HSE06 predicts that Sr2IrNbO6 (P2_1/m, no. 11) has a computed band gap of 1.9 eV.

r2SCAN+U predicts that CuCrF6 (P312, no. 149) has a net magnetic moment of 0.1 μB per atom.

r²SCAN gives Ag3Rh4O8 (R-3m, no. 166) a formation energy of -0.7 eV per atom.

PBE gives Li4CeTl3 (Im-3m, no. 229) a largest atomic moment of 1.07 μB, a magnetisation of 0.00 T, a size of the spin polarisation at Fermi level of 0.0 % and a lead of parallel spins over the best other order of -6 meV per magnetic atom.

r²SCAN gives CaMnCoGe2 (P4/mmm, no. 123) a volume of 17 Å³ per atom.

r²SCAN predicts that K2CoF5 (P4/mmm) has a formation energy of -2.7 eV per atom.

r2SCAN+rVV10 predicts that strontium iodide (Pnma, no. 62) has a formation energy of -1.9 eV per atom. In experiments on SrI2 (Pbca), the formation enthalpy is -135.5 kcal/mol (298 K).

PBE gives MgZrGe (I4/mmm, no. 139) a net magnetic moment of 0.0 μB per atom.